Formula  Space group  Case  Theory  Remark  Substitution energy [eV]
HfGe  Fm-3m  point defect As(Ge), 1 in 16  r2SCAN meta-GGA  -  -1.03
D019 MoCo3  -  point defect Nb(Mo), 1 in 6  DFT (PBEsol)  -  -0.53
FeAl6  Cmcm  point defect Pt(Fe), 1 in 4  r²SCAN+rVV10  -  -1.11
Rb4PbBr6  R-3c  point defect Ga(Pb), 1 in 4  r2SCAN meta-GGA  -  1.49
ordered In0.5Ga0.5As0.5Sb0.5  P222_1  point defect Bi(Sb), 1 in 8  DFT (PBEsol)  -  0.41
CaF2-type platinum dialuminide  -  point defect As(Pt), 1 in 16  MACE-MPA-0 (machine-learned potential)  -  1.66
NaAgIn2Te4  I-4  Pb substituting for Ag, 1 in 4  vdW-DF3-opt1  doubtful: it includes the strain energy of another functional's geometry  0.60
ZrSn4S2Se8  P3m1  P substituting for Se (site 5 of 8), 1 in 24  PET-OMat-S+D3(BJ) (machine-learned potential)  -  1.71
MgCd5S6  P3m1  point defect As(S) (site 2 of 6), 1 in 18  DFT (PBEsol)  -  2.38
Cu3Au-type VPt3  -  point defect Mn(V), 1 in 8  MACE-MPA-0 (machine-learned potential)  -  -0.05
B2 TiRu  Pm-3m  Cd substituting for Ti, 1 in 16  MS-PBEl  doubtful: it includes the strain energy of another functional's geometry  2.29
ordered Sc0.25In0.375Ga0.375N  P3m1  point defect B(Ga) (site 1 of 3), 1 in 12  PET-MAD-S 1.6 (machine-learned potential)  -  1.04